{"formula": "RhAl (rhodium aluminide)", "sg": "Pm-3m, No. 221", "case": "Ni dissolved, rich limits from the elemental reference phases or the onset of spontaneous vacancy formation, neglecting secondary compound phases", "xc": "PBEsol on r2SCAN geometries", "remark": "the same calculation in r2SCAN missed its lab check; this route is in doubt", "equilibrium activation energy of diffusion by Rh vacancies, from its most stable site (Rh-rich) [eV]": 6.96, "equilibrium activation energy of diffusion by Rh vacancies, from its most stable site (Al-rich) [eV]": 3.39}
{"formula": "Mg-doped 4H-SiC (P6₃mc, 1.56% of C sites substituted, 7.6×10²⁰ cm⁻³)", "case": "periodic dopant array (neutral), hexagonal site, first shell 4 Si, lattice not relaxed for doping (undoped r2SCAN), Cs point group at the site, without SOC", "xc": "r2SCAN", "remark": "not checked against measurements; another form is close in energy, and other methods may prefer it", "share of the conduction band edge on Mg [%]": 0.9, "spin splitting of the conduction band edge (minority minus majority) [eV]": 0.050}
{"formula": "gaseous SiBr2", "case": "name: dibromosilylene", "xc": "binary-encounter-Bethe (BEB) theory on G0W0 levels//ωB97X-D3(BJ)", "remark": "not checked against measurements", "total electron-impact ionization cross section at 10 eV [Å²]": 0.0545, "total electron-impact ionization cross section at 12 eV [Å²]": 0.786, "total electron-impact ionization cross section at 15 eV [Å²]": 3.02, "total electron-impact ionization cross section at 20 eV [Å²]": 6.24, "total electron-impact ionization cross section at 30 eV [Å²]": 9.94, "total electron-impact ionization cross section at 50 eV [Å²]": 12.1}
{"formula": "interstitial F atom in the vicinity of the a-Al2O3/a-InGaZn4O7 interface", "case": "in a-InGaZn4O7, 7.0 Å from interface 1, bonded to 1 In + 1 Zn for q = +1 and 1 In + 1 Zn for q = -1", "xc": "HSE06", "remark": "one site in one model; involves a charge at which the stack's own anions bond to each other; this method missed its lab check", "effective correlation energy U (charge 0) [eV]": -0.77}
{"formula": "F adatom on Ti(0001)", "case": "F at its most stable site, 1.9 atoms/nm²", "xc": "rev-vdW-DF2", "remark": "magnetic, but relaxed without spin", "largest displacement of a host atom [Å]": 0.09, "strain energy of the host lattice [eV]": 0.05}
{"formula": "cubic yttrium(III) oxide", "case": "substitutional cobalt on the yttrium site, Y site in a shell of 6 O, mean radius 2.28 Å, charge states +1 and 0 with net moments of 3 μB and 4 μB respectively, the +1 state being metastable", "xc": "HSE06", "remark": "the same atoms are lower as another defect; such values missed their lab check", "relaxation energy (charge +1, from the geometry of charge 0) [eV]": 0.90, "Huang Rhys factor (charge +1, from the geometry of charge 0)": 21, "effective phonon energy (charge +1, along the +1/0 configuration coordinate) [meV]": 35, "relaxation energy (charge 0, from the geometry of charge +1) [eV]": 1.21, "Huang Rhys factor (charge 0, from the geometry of charge +1)": 33, "effective phonon energy (charge 0, along the +1/0 configuration coordinate) [meV]": 32}
{"formula": "amorphous In-Ga-O with In:Ga = 1:5", "case": "O atom (bonded to 1 In and 2 Ga; 3.20 Å from the defect) at interstitial H (charge -1; as H on metal; nearest metals Ga at 1.6 Å, Ga at 2.3 Å, Ga at 2.4 Å, Ga at 2.8 Å and Ga at 3.0 Å)", "xc": "HSE06 on r2SCAN geometries", "remark": "such values missed their lab check; a learned potential made the glass; usually not the lowest form at this charge", "quadrupole coupling C_Q of ¹⁷O [MHz]": 5.76}
{"formula": "HfC (hafnium(IV) carbide)", "sg": "Fm-3m, No. 225", "case": "sodium diffusion by exchange with a vacancy, at a Hf lattice site with a paired Hf vacancy, rich limits bounded by the pure elements or by spontaneously forming vacancies, no competing compounds included", "xc": "PBEsol on r2SCAN geometries", "remark": "the same calculation in r2SCAN missed its lab check; a lower path may be missing; diffusion in real samples may be far faster", "activation energy of diffusion with equilibrium vacancies (Hf-rich) [eV]": 10.94, "activation energy of diffusion with equilibrium vacancies (C-rich) [eV]": 9.72}
{"formula": "In-Ga-Zn oxide (amorphous, 1:3:6 metal atomic ratio)", "case": "Ga atom (bonded to 6 O; to 5 O without the defect; 2.68 Å from the defect) at interstitial H (charge -1; as a hydroxyl; nearest metals Zn at 2.5 Å, Ga at 2.5 Å, Zn at 2.5 Å, Ga at 2.7 Å and Zn at 3.0 Å)", "xc": "LAK on r2SCAN geometries", "remark": "such values missed their lab check; a learned potential made the glass; metals trap two of the electrons, and in HSE06 such forms are almost never as stable as charge +1; includes a lasting rearrangement of the glass", "quadrupole coupling C_Q of ⁷¹Ga [MHz]": -16.2}
{"formula": "4H-carborundum", "case": "substitutional beryllium on the silicon site, 4H polytype, charge 0, spin 1, on the hexagonal site of Si, about Cs symmetry, nucleus: Si with 4 C at 1.87 to 1.90 Å, 1.87 Å from the atom with the most spin, mean of 2 alike, the higher in isotropic coupling's size of 2 such", "xc": "r2SCAN on HSE06 geometries", "remark": "the isotropic part lacks core polarization", "isotropic ²⁹Si hyperfine coupling a [MHz]": 11.7, "axial ²⁹Si hyperfine coupling b (A∥ = a + 2b) [MHz]": -0.85}
{"formula": "Hf (hafnium metal)", "sg": "P63/mmc, No. 194", "case": "Cl_i migration, along [001], the slowest diffusion direction", "xc": "r2SCAN + harmonic transition-state theory", "remark": "not checked against measurements", "log10 of the diffusivity in m²/s (100 °C)": -35.7, "log10 of the diffusivity in m²/s (400 °C)": -22.5, "log10 of the diffusivity in m²/s (800 °C)": -16.3, "activation energy of diffusion (Arrhenius slope at 400 °C) [eV]": 2.20, "log10 of the diffusion prefactor D0 in m²/s (400 °C)": -6.0}
{"formula": "Mo3Si (trimolybdenum silicide)", "sg": "Pm-3n, No. 223", "case": "chlorine at an interstitial site, other low-energy Cl position, 1 Si + 3 Mo coordination, distance to nearest ideal Si site 1.39 Å", "xc": "r2SCAN", "shortest Cl-Si distance [Å]": 2.03, "shortest Cl-Mo distance [Å]": 2.17}